DFT results

Calculations on ZnRu₂V (Fm3̄m) with PBEsol (remark: doubtful: two programs disagree under PBEsol) yield a refractive index at 589 nm of 4.905, an extinction coefficient k at 589 nm of 5.014 and an extinction coefficient k at 193 nm of 2.322.